Ti4SnGeO12 (C222) | SevenNet-l3i5 (machine-learned potential) | E_f -2.50 eV per atom